First-principles data

HSEsol run on NaLiSe2 in P-3m1 finished: calculated bandgap = 1.2 eV
PBE run on InGaO3 in R32 finished: calculated bandgap = 1.6 eV [measured: InGaO3 (β-Ga2O3 type, C2/m): band gap = 3.3 eV (approximate)]